With LDA+U, we obtain for manganese(II) fluorosulfate (P-3) a second-order elastic constant C33 of 53.64 GPa, a second-order elastic constant C44 of 21.80 GPa and a VRH Poisson's ratio of 0.272.

Calculations on Rh replacing Al (6-fold site) in delta-Pd2Al3 (1 in 27) with hybrid DFT (HSE06) (remark: doubtful: it includes the strain energy of another functional's geometry) yield a substitution energy of 2.38 eV.

With DFT (r2SCAN), we obtain for the (010) ScAsTe surface (Pnma) (5.8 Å film) a work function φ of 4.69 eV.

With MACE-MPA-0 (machine-learned potential), we obtain for Cd8Se3STe4 (Pm) a formation enthalpy of -0.54 eV/atom.

Calculations on TiNb3 (P4/mmm) with MACE-MPA-0 (machine-learned potential) yield a bulk elastic modulus of 134 GPa.

With hybrid DFT (HSE06), we obtain for Ga substituting for In in Mg6PtIn2 (P31m) (1 in 12) a substitution energy of 0.02 eV.

With DFT-PBEsol, we obtain for TiNb2Co8Al (Fmm2) a mixing energy relative to Ti3Co8Al and Nb3Co8Al in the Pmmm structure of -1.524 meV atom⁻¹.

With hybrid DFT (HSE06), we obtain for a neutral vacant Be site (12-fold site) in Be17Hf2 (R-3m) (38-atom cell, Be-rich) (remark: doubtful: it includes the strain energy of another functional's geometry) a formation enthalpy of 2.11 eV.

Calculations on As replacing S (site 3 of 4) in BaAl4S7 (Pmn21) (1 in 14) with DFT (LDA) yield a net spin magnetic moment per cell of 1 μ_B and a largest local spin magnetic moment μ_spin of 0.257 μ_B.

With r2SCAN+D3(BJ), we obtain for Nb replacing Hf in Hf2TiGeO8 (P2/m) (1 in 4) (remark: doubtful) a net spin magnetic moment per cell of 0.938 μ_B.

Calculations on the (010) La5CoAu2 surface (Pbam) (6.2 Å film) with hybrid DFT (HSE06) (remark: doubtful: it includes the strain energy of another functional's geometry) yield an E_surf of 0.86 J/m^2.

Calculations on Au substituting for Zn (next to 2 Ga and 1 Zn) in Hf2Zn3Ga (Pmm2) (1 in 18) with hybrid DFT (HSE06) yield a DOS within ~0.4 eV of E_F of 0.364 states/eV per atom.